First-principles data

LAK on r2SCAN geometries run on underdense amorphous InGaZnO₄ of density 4.75 g/cm³, O atom (bonded to 2 In, 1 Ga and 1 Zn; to 1 In, 1 Ga and 2 Zn without the defect; 1.80 Å from the defect) at an O vacancy (charge 0; the missing O was bonded to 3 In and 1 Ga; nearest metals In at 2.0 Å, Ga at 2.0 Å, In at 2.2 Å, In at 2.5 Å and Zn at 3.5 Å) (remark: such values missed their lab check; a learned potential made the glass) finished: nuclear quadrupole coupling constant C_Q of ¹⁷O = -1.81 MHz